Simulation summary

[LAK] AgInSe₂ (silver indium selenide) in P4₂/m: theoretical band-gap energy = 2.62 eV [observed: AgInSe2 (chalcopyrite, I-42d): band gap = 1.24 eV]
[DFT (LDA)] intermetallic Ca₂Pt₂Zn in Immm: theoretical band-gap energy = 0.00 eV
[DFT-r2SCAN] intermetallic Zr₃Ga₃Al₂ in Pmmm, biaxially strained by +1.5% in the (100) plane, cell otherwise fixed: theoretical band-gap energy = 0.00 eV
[HSEsol] WV₄C₄P in R3̄m: theoretical band-gap energy = 0.00 eV
[DFT (LDA)] C₂P₂O₆S₂ in C2/c, at 6 gigapascals: theoretical band-gap energy = 1.74 eV
[r2SCAN+SOC] intermetallic La₂Pd₄GaAl₃ in P4̄m2, ε_[001] = -1.2%, uniaxial: theoretical band-gap energy = 0.00 eV
[DFT-PBEsol] AuSb (gold antimonide) in P2₁/m: theoretical band-gap energy = 0.00 eV
[DFT-HSE06] intermetallic Ta₃V₇FeAl in P3m1: theoretical band-gap energy = 0.00 eV